DFT results

r2SCAN run on AgAuIn3Ni (I4/mmm) (remark: doubtful: the cell and its end members may not have kept one structure) finished: mixing energy relative to NiAu4Ag and NiIn4Ag in the P4/mmm structure = -22.01 meV per atom